compound  case  method  remark  minimum segregation energy over all sites, relative to a substitutional site in bulk Ir (negative if bound) [eV]
Cl solute at the Σ9(114)[1-10] STGB in fcc Ir  one segregated atom for every 1.25 nm² of boundary  PBEsol  the same calculation in r2SCAN missed its lab check  -2.08